Simulation summary

harmonic transition-state theory on r²SCAN+rVV10//rev-vdW-DF2 gives Si2H6* → 2 SiH3* on I-precovered, Si-terminated Mo3Si(110) (5.9 I nm⁻²) (1.35 nm² cell) (remark: the same calculation in rev-vdW-DF2 missed its lab check on clean surfaces' barriers; an adsorbed state may be short-lived; the layer rearranges into a higher form than its reference, and a lower one may exist) a log10 of the backward rate constant in s⁻¹ (300 °C, per site at unit coverages) of 2.0.
DFT-PBEsol predicts that polar orthorhombic (Pca21) HfO2 with Al on 6.25% of the cation sites, Gd on 6.25% of the cation sites and compensating vacancies on 3.12% of the O sites (stress-free, one quasi-random Hf28Al2Gd2O62 cell, single domain, axis 1 the long one and 3 along the polarization as counted from fluorite) (remark: not checked against measurements; the polar phase is strongly distorted; functionals disagree widely) has a piezoelectric constant d33,f of a clamped film (along c) of -9.37 pm/V.
G0W0@ωB97X-D3(BJ)//ωB97X-D3(BJ) predicts that gaseous CrCl3 (name: chromium trichloride) (remark: not checked against measurements) has a binding energy of occupied level 1 (counted from the highest, with levels of like energy grouped) of 10.9 eV, a binding energy of occupied level 2 (counted from the highest, with levels of like energy grouped) of 11.4 eV, a binding energy of occupied level 3 (counted from the highest, with levels of like energy grouped) of 11.8 eV, a binding energy of occupied level 4 (counted from the highest, with levels of like energy grouped) of 12.5 eV, a binding energy of occupied level 5 (counted from the highest, with levels of like energy grouped) of 12.7 eV and a binding energy of occupied level 6 (counted from the highest, with levels of like energy grouped) of 12.8 eV.
rev-vdW-DF2 with spin-orbit coupling predicts that a bilayer of GaSe-type GaInS2 (S-Ga-In-S from the bottom) on GaSe in AbbA BaaB stacking (sites lettered from the bottom, anions in capitals, strained to a common lattice) (remark: not checked against measurements) has a valence band maximum relative to the vacuum above (at 0.14 of the way from Γ to K) of -6.174 eV, a share of the valence band maximum on layer 1 from the bottom of 70 %, a share of the valence band maximum on layer 2 from the bottom of 30 %, a conduction band minimum relative to the vacuum above (at Γ) of -4.946 eV, a share of the conduction band minimum on layer 1 from the bottom of 15 % and a share of the conduction band minimum on layer 2 from the bottom of 85 %.
DFT-HSE06 predicts that a Si dangling bond (backed by two C and one O) near the interface of SiO2 on 3C-SiC(001) (0.8 Å into the 3C-SiC from interface 2) (remark: one site in one model; this method failed its lab check) has a transition level above valence band of 3C-SiC (+1/0) of 1.85 eV.
DFT-r2SCAN predicts that heavily doped InSb (F-43m) with 1.56% substitution of Sb by S ([S] = 2.3×10²⁰ cm⁻³) (periodic array of neutral dopants, at the undoped r2SCAN+rVV10 lattice, no spin-orbit coupling) (remark: the same calculation in HSE06 missed its lab check) has a rise of the absorption edge (undoped host with as many electrons in rigid bands) of 0.889 eV, an optical effective mass (undoped host with as many electrons in rigid bands) of 0.161 m_e and a unscreened plasma energy (undoped host with as many electrons in rigid bands) of 1.39 eV.
r²SCAN ΔSCF on HSE06 geometries gives an As atom (bonded to 1 As at 2.51 Å and 2 Ga at 2.52 to 2.56 Å; 0.0 Å from the defect's centre; 0.8 Å into the GaAs from the interface) at an As dangling bond (backed by two Ga) (charge +1; 0.8 Å into the GaAs from the interface) in a stack of As-terminated GaAs(001) capped with Al2O3 (remark: atoms' shifts narrowly missed their lab check; one small model of the interface) a core-level As 3d binding-energy shift (relative to the mean line inside the GaAs without the defect) of 0.51 eV.
DFT-r2SCAN predicts that Al on Zn's site next to Mg on Zn's site in wurtzite ZnO (space group P63mc) (charge +1, Cs symmetry, local vibrational mode: the 8th highest of 9, in a phonon gap) (remark: its lab check passed, but had no case like this) has a harmonic wavenumber of 302 cm-1 and a harmonic wavenumber (²⁶Mg in place of ²⁴Mg at the defect's Mg) of 301 cm-1.